Calculated properties

Compound & Space group & Case & Functional & Result & observed \\
\hline
LiNa$_2$SbSe$_4$ & #82 & in the Na$_2$LiPSe$_4$ lattice & DD-r2SCANH & calculated minimum vertical band gap 2.634 eV; optical transition energy (median) 6.455 eV & - \\
Pt$_9$Pd$_3$Sc$_2$Mg$_2$ & #139 & - & r²SCAN & N(E) within ~0.4 eV of E$_F$ 0.760 states/eV per atom & - \\
Ni$_9$PtPd$_2$ & #123 & - & MACE-MPA-0 (machine-learned potential) & single-crystal elastic constant C44 123.9 GPa; Voigt-Reuss-Hill Poisson ratio ν$_{VRH}$ 0.303; polycrystalline P-wave velocity 5.483 km s⁻¹; transverse elastic wave velocity in the polycrystal 2.914 km s⁻¹; Debye temperature derived from elastic moduli 421.6 K & - \\
FeCaSb$_2$O$_6$ & #146 & - & vdW-DF-C09 & enthalpy of formation -1.72 eV per atom & - \\
Al$_5$Cu$_2$Ni$_2$Ir & #99 & - & PET-OMat-S (machine-learned potential) & atomic volume 12.8 Å3/atom & - \\
In$_3$BN$_2$P$_2$ & #156 & at p = 6 GPa & TM & N(E) within ~0.2 eV of E$_F$ 0.111 states/eV per atom & - \\
Rh$_6$Hf$_2$C & #225 & - & GGA-PBEsol & compression modulus 259 GPa & - \\
Cu2ZnSnS4 & I-42m & +0.75% uniaxial strain along [110] & HSE & lattice parameter along the a axis 5.444 Å; length of lattice vector c 10.88 Å; crystallographic density D$_x$ 4.524 g/cc; average nearest-neighbor distance ⟨d$_{NN}$⟩ 2.341 Å; smallest first-neighbour distance of sulfur 2.324 Å; longest S–X distance (X = first-shell neighbor) 2.420 Å & unstrained Cu2ZnSnS4 (kesterite, I-42m): a = 5.427, c = 10.848 Å (powder, X-ray diffraction), density = 4.54 g/cm³ (powder, measured density, not X-ray, direct density measurement) \\
ZrCdSi$_2$O$_7$ & #5 & - & BEEF-vdW & orientationally averaged effective hole mass (harmonic average) 2.677 m₀ & - \\
C5H5ClIAs & P21/m & at 2 GPa & r2SCAN+D3(BJ) & longest I–X distance (X = first-shell neighbor) 1.645 Å; relative change in volume ΔV/V$_0$ -16.07 % & - \\
Al$_{15}$La$_3$Ge$_5$O$_{37}$ & #9 & - & SCAN+rVV10 & calculated minimum vertical band gap 2.725 eV & - \\
Al$_3$InS$_4$ & #186 & +2% biaxial strain parallel to (0001) & rev-vdW-DF2 & strain energy E$_s$ 6.515 meV/atom; mean in-plane normal stress in the tension-positive convention 2.279 GPa & - \\